Computed values

Formula & System & Theory & Remark & Reaction enthalpy at 298 K [eV] \\
\hline
reaction 5 MoH2Cp2(g) + 6 SiH3Cl(g) → Mo5Si3(s) + 10 CpH(g) + 3 SiCl2(g) + 9 H2(g) & - & ωB97M-V with measured sublimation enthalpies and rev-vdW-DF2's formation energy of the solid & this method missed its lab check & -1.30 \\
the reaction W((CH3)3CN)2(N(CH3)2)2(g) + 9 H2(g) → W(s) + 2 N2(g) + 12 CH4(g) & - & ωB97M(2) with measured sublimation enthalpies & the same calculation in ωB97M-V missed its lab check & -7.19 \\
reaction Sc(MeCp)3(g) + 1/3 Si3H8(g) → ScSi(s) + 3 cyclo[C(CH2)CHCHCHCH](g) + 17/6 H2(g) & - & ωB97M(2) with measured sublimation enthalpies and rev-vdW-DF2's formation energy of the solid & the same calculation in ωB97M-V missed its lab check & 5.32 \\
the reaction Ti(CH3)Cl3(g) + 2 SiH4(g) → TiSi2(s) + 2 H2(g) + CH4(g) + 3 HCl(g) & - & ωB97M-V with measured sublimation enthalpies and rev-vdW-DF2's formation energy of the solid & this method missed its lab check & 0.10 \\
reaction 1/3 [CuI]3(g) + 1/4 SiH4(g) → Cu(s) + 1/4 SiI4(g) + 1/2 H2(g) & - & ωB97M(2) with measured sublimation enthalpies & the same calculation in ωB97M-V missed its lab check & -0.11 \\
the reaction MoCp(CO)2(NO)(g) + 7/2 O3(g) → Mo(s) + 4 CO2(g) + 3 CO(g) + 1/2 N2(g) + 5/2 H2O(g) & - & CCSD(T) with measured sublimation enthalpies & - & -29.22 \\
reaction Ru(EtCp)(dmpd)(g) + 9 CH3OH(g) → Ru(s) + 9 CO(g) + 14 CH4(g) & dmpd: 2,4-dimethylpentadienyl & ωB97M(2) with measured sublimation enthalpies & the same calculation in ωB97M-V missed its lab check & -3.50 \\
reaction 13 Al(CH3CH(CH2)CH3)3(g) + 3 TiI4(g) → Ti3Al(s) + 12 Al(CH3CH(CH2)CH3)2I(g) + 15/2 CH3CH(CH3)CH3(g) + 15/2 CH3C(CH2)CH3(g) & - & CCSD(T) with measured sublimation enthalpies and rev-vdW-DF2's formation energy of the solid & - & -2.61 \\
the reaction Ni(iPr-amd)2(g) + 2 SiH4(g) → NiSi2(s) + 2 CH3CH(CH3)NCHCH3(g) + 2 CH3CN(g) + C2H4(g) + 5 H2(g) & iPr-amd: N,N'-diisopropylacetamidinate & ωB97M(2) with measured sublimation enthalpies and rev-vdW-DF2's formation energy of the solid & the same calculation in ωB97M-V missed its lab check & 1.24 \\
the reaction Ni(acac)2(g) + 2 BH3(g) → Ni(s) + 2 BH2OC(CH3)(CHC(CH3)(O))(g) + H2(g) & acac: acetylacetonate & CCSD(T) with measured sublimation enthalpies & - & -3.55 \\
the reaction RuF5(g) + 4 AlH(CH3)2(g) → RuAl(s) + 2 Al(CH3)2F(g) + AlF3(g) + 4 CH4(g) & - & ωB97M-V with measured sublimation enthalpies and rev-vdW-DF2's formation energy of the solid & this method missed its lab check & -17.71 \\
the reaction MoOCl4(g) + 4 SiH2I2(g) → MoSi2(s) + SiCl4(g) + SiI2(g) + H2O(g) + 6 HI(g) & - & CCSD(T) with measured sublimation enthalpies and rev-vdW-DF2's formation energy of the solid & - & -0.73 \\
reaction NbH3Cp2(g) + 2 SiHCl3(g) + 3/2 H2(g) → NbSi2(s) + 2 CpH(g) + 6 HCl(g) & - & ωB97M(2) with measured sublimation enthalpies and rev-vdW-DF2's formation energy of the solid & the same calculation in ωB97M-V missed its lab check & 4.00 \\
reaction CoCp2(g) + 3 Al(C2H5)3(g) → CoAl(s) + 2 AlCp(g) + 6 C2H4(g) + 3 C2H6(g) + 3/2 H2(g) & - & ωB97M(2) with measured sublimation enthalpies and rev-vdW-DF2's formation energy of the solid & the same calculation in ωB97M-V missed its lab check & 3.92 \\
reaction 3 Al(CH3CH(CH2)CH3)3(g) + Ni(CO)4(g) → NiAl3(s) + 9 CH3C(CH2)CH3(g) + 4 CO(g) + 9/2 H2(g) & - & CCSD(T) with measured sublimation enthalpies and rev-vdW-DF2's formation energy of the solid & - & 5.86 \\
overall reaction 5 Ti(CH3)Cl3(g) + 21 SiH3Cl(g) → Ti5Si3(s) + 18 SiH2Cl2(g) + 11 H2(g) + 5 CH4(g) & - & ωB97M(2) with measured sublimation enthalpies and rev-vdW-DF2's formation energy of the solid & the same calculation in ωB97M-V missed its lab check & -7.37 \\
reaction Ir(C2H4)2Cp(g) + 9/8 NH3(g) → Ir(s) + 7/8 CpH(g) + 7/4 C2H4(g) + 9/8 HCN(g) + 3/2 H2(g) & - & CCSD(T) with measured sublimation enthalpies & - & 2.04 \\
reaction Rh(cod)Cp(g) + 5/4 CH3OH(g) → Rh(s) + 13/8 cod(g) + 5/4 HCHO(g) & cod: 1,5-cyclooctadiene & ωB97M-V with measured sublimation enthalpies & this method missed its lab check & 0.28 \\
reaction Co(Me-amd)2(g) + 7/4 BH3(g) → Co(s) + 7/4 BH2N(C(CH3)(NCH3))(CH3)(g) + 1/4 N2(g) + CH4(g) & Me-amd: N,N'-dimethylacetamidinate & ωB97M(2) with measured sublimation enthalpies & the same calculation in ωB97M-V missed its lab check & -4.29 \\